Computed values

## PoAlGaS4 (I-4)
r2SCAN+D3(BJ) results
remark: doubtful: it includes the strain energy of another functional's geometry
PoAl<sub>2</sub>S<sub>4</sub>–PoGa<sub>2</sub>S<sub>4</sub> mixing energy (I4/m endmembers as reference): 1.896 meV per atom